{"compound": "ZnGaAl₃", "space_group": "P2₁/m", "method": "r²SCAN", "volume [Å³ per atom]": 16.4}
{"compound": "CrPd₅Se", "space_group": "P4/mmm", "method": "r²SCAN", "volume [Å³ per atom]": 15.9}
{"compound": "Sr₃Zn₁₁", "space_group": "Immm", "method": "r²SCAN", "volume [Å³ per atom]": 19.8}
{"compound": "Ag₂BiGeTe₄", "space_group": "I-42m", "method": "r²SCAN+rVV10", "volume [Å³ per atom]": 33.3}
{"compound": "CrAsF", "space_group": "Pc", "method": "r²SCAN+rVV10", "volume [Å³ per atom]": 16.6}
{"compound": "KBa₄Np₃O₁₂", "space_group": "R-3", "method": "r²SCAN+U", "volume [Å³ per atom]": 17.3}
{"compound": "KNa2Sb", "space_group": "Fm-3m", "method": "r²SCAN+rVV10", "volume [Å³ per atom]": 28.2}
{"compound": "BaScPt₂Zn", "space_group": "I-4m2", "method": "r²SCAN", "volume [Å³ per atom]": 22.3}
{"compound": "HfZrTi", "space_group": "P-6m2", "method": "r²SCAN", "volume [Å³ per atom]": 20.9}
{"compound": "BaPtGa", "space_group": "P2₁3", "method": "r²SCAN", "volume [Å³ per atom]": 27.1}
{"compound": "Sc₃Fe₂Ge₃", "space_group": "Cmcm", "method": "r²SCAN", "volume [Å³ per atom]": 17.1}
{"compound": "CuMo₂O₇", "space_group": "P2/c", "method": "r²SCAN+U", "volume [Å³ per atom]": 15.3}
{"compound": "Sc4MgRh2Pd", "space_group": "R-3m", "method": "r²SCAN", "volume [Å³ per atom]": 18.0}
{"compound": "Tl₂Ba₃PuO₉", "space_group": "P-3m1", "method": "r²SCAN", "volume [Å³ per atom]": 16.2}
{"compound": "Cs₂B₁₂Cl₁₂", "space_group": "Fm-3", "method": "r²SCAN+rVV10", "volume [Å³ per atom]": 24.1}
{"compound": "CuAg6Au5", "space_group": "Immm", "method": "r²SCAN", "volume [Å³ per atom]": 16.9}
{"compound": "TaCoRhPd", "space_group": "Pmmm", "method": "r²SCAN", "volume [Å³ per atom]": 14.0}
{"compound": "Ba2CoPtN", "space_group": "P4/mmm", "method": "r²SCAN", "volume [Å³ per atom]": 23.0}
{"compound": "Rh6AuZn5", "space_group": "Immm", "method": "r²SCAN", "volume [Å³ per atom]": 13.8}
{"compound": "HfCoNiPt", "space_group": "Pmmm", "method": "r²SCAN", "volume [Å³ per atom]": 13.8}
{"compound": "Nb₂W₃Mo₂", "space_group": "R-3m", "method": "r²SCAN", "volume [Å³ per atom]": 16.3}
{"compound": "CsAs4O6Br", "space_group": "P6/mmm", "method": "r²SCAN+rVV10", "volume [Å³ per atom]": 19.0}
{"compound": "PdSeS", "space_group": "P3m1", "method": "r²SCAN+rVV10", "volume [Å³ per atom]": 18.5}
{"compound": "Y₃NiIr", "space_group": "C2/m", "method": "r²SCAN", "volume [Å³ per atom]": 23.1}